Computed values

Q: What does r2SCAN+rVV10 give for Sc adatom on a free-standing 1T-PtS2 monolayer with a nearest-neighbour S divacancy across the layer, one vacancy in the top and one in the bottom face (activated state for permeation through the membrane)?
A: The energy penalty for distorting the sheet is 4.21 eV.

Q: What does r2SCAN+rVV10 give for one Ga atom on free-standing monolayer h-BN with a 21.8° tilt boundary of pentagons and heptagons, with N-N bonds (at the transition state for passing through)?
A: The energy penalty for distorting the sheet is 8.76 eV.